Mn7SiO12 in I41/acd was studied in optB88-vdW (remark: in its own antiferromagnetic order), where its magnetic moment per atom equals 0.0 μ_B/atom.